Simulation summary

Within DFT (r2SCAN), CdNa2Cl4 (Imma) (metal: Na, role: anode) is found to have a mean Na half-cell voltage on discharge to 0.05 V of 1.77 V, a Na storage capacity down to 0.05 V of 223 mAh/g and a volume expansion on discharge to 0.05 V vs. Na metal of 16 %.